Calculated properties

Crystal	Symmetry	Method	Remark	Result
RhPSe	P2_13	r²SCAN	-	ω_max 412 1/cm; zone-center wavenumber ν_LO of the highest longitudinal mode 408 1/cm; first moment of the normalized phonon density of states 253 1/cm; Debye temperature from the first moment of the phonon density of states 486 K; largest frequency gap in the phonon band structure 84 1/cm; E_ZPE 47.1 meV/atom
BaYSi4N7	P6_3mc	r²SCAN	signs depend on the cell's orientation	d33 (SHG) -6.40 pm/V; d31 (SHG) 2.85 pm/V
AgGaTeSe	I2_12_12_1	r²SCAN	signs depend on the cell's orientation	d14 (SHG) 82.4 pm/V
Ag2CuMnO4	P2/m	r2SCAN+U	-	average volume per atom 12 Å^3/atom